(101) surface of α-cristobalite SiO2 with 4.9 single Si-OH groups per nm², reaction O-H* + HfCp(NMe2)3 → O-Hf(C5H5)(NMe2)2* + HNMe2 (HfCp(NMe2)3 = (cyclopentadienyl)tris(dimethylamido)hafnium), 1.63 nm² supercell, gas pressure 10 Pa; transition-state theory on rev-vdW-DF2//r²SCAN+rVV10 (remark: this method missed its lab check on sticking probabilities; a lower path may exist); common logarithm of the net per-site reaction rate in s⁻¹ at 150 °C, competition from other reactions ignored 4.1; common logarithm of the net per-site reaction rate in s⁻¹ at 250 °C, competition from other reactions ignored 4.1; common logarithm of the net per-site reaction rate in s⁻¹ at 350 °C, competition from other reactions ignored 3.8; common logarithm of the net per-site reaction rate in s⁻¹ at 450 °C, competition from other reactions ignored 3.2
aminated m-HfO2(001) slab carrying bridge-bonded NH2 (3.8 nm⁻²) and bridge-bonded OH (3.8 nm⁻²), reaction N-H* + HfCl4 → N-HfCl3* + HCl at a full inhibitor layer of aniline (bound by aniline + NH2* → C6H6N* + NH3; 3.8 per nm²), less one molecule per cell,, 1.06 nm² supercell, gas pressure 10 Pa; transition-state theory on ωB97M-V//r²SCAN+rVV10 (remark: not checked against measurements; the slab has a lower form; with estimated vibrations); common logarithm of the net per-site reaction rate in s⁻¹ at 150 °C, competition from other reactions ignored -3.3; common logarithm of the net per-site reaction rate in s⁻¹ at 250 °C, competition from other reactions ignored -0.2; common logarithm of the net per-site reaction rate in s⁻¹ at 350 °C, competition from other reactions ignored 1.9
pristine (100) surface of TiN, reaction Mo(CO)6 → MoC6O6* (in which its C bonds to the surface's N), 1.16 nm² supercell, gas pressure 10 Pa; transition-state theory on rev-vdW-DF2//r²SCAN+rVV10 (remark: this method missed its lab check on sticking probabilities; the product can fall back, so it assumes a further step that takes 1 s; with estimated vibrations); common logarithm of the net per-site reaction rate in s⁻¹ at 150 °C, competition from other reactions ignored -4.2; common logarithm of the net per-site reaction rate in s⁻¹ at 250 °C, competition from other reactions ignored -6.5; common logarithm of the net per-site reaction rate in s⁻¹ at 350 °C, competition from other reactions ignored -7.9; common logarithm of the net per-site reaction rate in s⁻¹ at 450 °C, competition from other reactions ignored -9.0
bare Ru(10-10), reaction HfCl4 → HfCl3* + Cl* at a full inhibitor layer of aniline (bound by aniline → C6H6N* + ½ H2; 3.3 per nm²), less one molecule per cell,, 0.92 nm² cell, gas at 10 Pa; transition-state theory on optB88-vdW//r²SCAN+rVV10 (remark: not checked against measurements; its electronic state is in doubt; r2SCAN+rVV10's magnetism here may be an artefact; the product can fall back, so it assumes a further step that takes 1 s; with estimated vibrations); common logarithm of the net per-site reaction rate in s⁻¹ at 150 °C, competition from other reactions ignored 4.1; common logarithm of the net per-site reaction rate in s⁻¹ at 250 °C, competition from other reactions ignored 4.1; common logarithm of the net per-site reaction rate in s⁻¹ at 350 °C, competition from other reactions ignored 3.0
bare Cu(111), reaction Ru(acac)2(CO)2 → Ru(acac)(CO)2* + acac* (Ru(acac)2(CO)2 = bis(acetylacetonato)dicarbonylruthenium), 1.48 nm² cell, gas at 10 Pa; transition-state theory on rev-vdW-DF2//r²SCAN+rVV10 (remark: this method missed its lab check on sticking probabilities; a higher saddle may lie on the way; the adsorbed molecule has a nearly broken bond; the product can fall back, so it assumes a further step that takes 1 s); common logarithm of the net per-site reaction rate in s⁻¹ at 150 °C, competition from other reactions ignored 1.0; common logarithm of the net per-site reaction rate in s⁻¹ at 250 °C, competition from other reactions ignored -1.9; common logarithm of the net per-site reaction rate in s⁻¹ at 350 °C, competition from other reactions ignored -3.9; common logarithm of the net per-site reaction rate in s⁻¹ at 450 °C, competition from other reactions ignored -5.2
amorphous Al2O3 with 7.2 OH per nm², reaction WOCl4 → WOCl3* + Cl* at a full inhibitor layer of aniline (bound by aniline + OH* → C6H6N* + H2O; 4.5 per nm²), less one molecule per cell,, 1.11 nm² cell, gas at 10 Pa; transition-state theory on rev-vdW-DF2//r²SCAN+rVV10 (remark: not checked against measurements; from a constrained structure, not a true saddle; one patch of a glass that a learned potential made; the product can fall back, so it assumes a further step that takes 1 s; the slab has a lower form; with estimated vibrations); common logarithm of the net per-site reaction rate in s⁻¹ at 250 °C, competition from other reactions ignored -27.6; common logarithm of the net per-site reaction rate in s⁻¹ at 400 °C, competition from other reactions ignored -24.8; common logarithm of the net per-site reaction rate in s⁻¹ at 550 °C, competition from other reactions ignored -23.0
bare tungsten(110), reaction [C4H9S]* + HfCp(OMe)3 → OMe* + [C4H9S]Hf(C5H5)(OMe)2 (HfCp(OMe)3 = (cyclopentadienyl)trimethoxohafnium) at a full inhibitor layer of butanethiol (bound by BuSH → C4H9S* + ½ H2; 6.1 per nm²), 1.48 nm² supercell, gas pressure 10 Pa; transition-state theory on optB88-vdW//r²SCAN+rVV10 (remark: not checked against measurements; an inhibitor lifts off the surface, over an unknown barrier; from a constrained structure, not a true saddle; the final products' energy is unknown; with estimated vibrations); common logarithm of the net per-site reaction rate in s⁻¹ at 150 °C, competition from other reactions ignored -81.5; common logarithm of the net per-site reaction rate in s⁻¹ at 250 °C, competition from other reactions ignored -67.4; common logarithm of the net per-site reaction rate in s⁻¹ at 350 °C, competition from other reactions ignored -57.7
bare Mo(110), reaction [C4H9S]* + InCp → C5H5* + [C4H9S]In (InCp = (cyclopentadienyl)indium) at a full inhibitor layer of butanethiol (bound by BuSH → C4H9S* + ½ H2; 5.9 per nm²), less one molecule per cell,, 1.54 nm² cell, gas at 10 Pa; transition-state theory on rev-vdW-DF2//r²SCAN+rVV10 (remark: not checked against measurements; from a constrained structure, not a true saddle; with estimated vibrations); common logarithm of the net per-site reaction rate in s⁻¹ at 150 °C, competition from other reactions ignored -17.1; common logarithm of the net per-site reaction rate in s⁻¹ at 250 °C, competition from other reactions ignored -12.7; common logarithm of the net per-site reaction rate in s⁻¹ at 350 °C, competition from other reactions ignored -9.7